formula & system & theory & remark & C_Q (e²qQ/h) of ¹⁷O [MHz] \\
\hline
low-density amorphous InGaZnO$_{4}$ (5.53 g/cm³) & O atom (bonded to 2 Ga and 2 Zn at 1.88 to 2.26 Å), pristine, quenched model 8 & LAK on r²SCAN geometries & such values missed their lab check; a learned potential made the glass; the sign means little, as η is near 1 & -2.50 \\
amorphous 1:3:2 indium-gallium-zinc oxide & O atom (bonded to 2 Ga and 1 Zn; 3.08 Å from the defect) at an O vacancy holding one H (charge -1; as H on metal; the missing O was bonded to 3 Ga; nearest metals Ga at 1.4 Å, In at 2.1 Å, Zn at 2.4 Å, Ga at 3.3 Å and Ga at 3.4 Å) & LAK on r²SCAN geometries & such values missed their lab check; a learned potential made the glass; metals trap two of the electrons, and in HSE06 such forms are almost never as stable as charge +1 & 5.82 \\
amorphous 4:2:3 indium-gallium-zinc oxide & O atom (bonded to 2 In and 2 Zn at 1.92 to 2.17 Å), pristine, quenched model 2 & r²SCAN with semicore states & such values missed their lab check; a learned potential made the glass & 0.72 \\